Calculated properties

CuNBr (P-3m1) was studied in r2SCAN+D4, where its formation energy from the elements equals -0.24 eV atom⁻¹. Within r²SCAN, cubic uranium trisilicide (Pm-3m) is found to have a formation energy from the elements of -0.31 eV atom⁻¹. When USi3 (Pm-3m) is measured, the formation enthalpy is -31.6 kcal/mol, or -0.343 eV/atom (298 K). Within r²SCAN, hexagonal CaAgAs (P-62m) is found to have a formation energy from the elements of -0.90 eV atom⁻¹. Within HSE06+D3, rhombohedral Cd3S2Br2 (R-3m) is found to have a formation energy from the elements of -0.82 eV atom⁻¹.